First-principles data

Calculations on an In atom (bonded to 5 O; 2.22 Å from the defect) at an O vacancy (charge +2; the missing O was bonded to 3 In; nearest metals In at 2.1 Å, In at 2.2 Å, In at 2.2 Å, Zn at 3.0 Å and In at 3.2 Å) in amorphous InGaZnO4 with LAK on r2SCAN geometries (remark: such values missed their lab check, which had only other elements; a learned potential made the glass; the sign means little, as η is near 1) yield a quadrupole coupling constant C_Q of ¹¹⁵In of 229 MHz.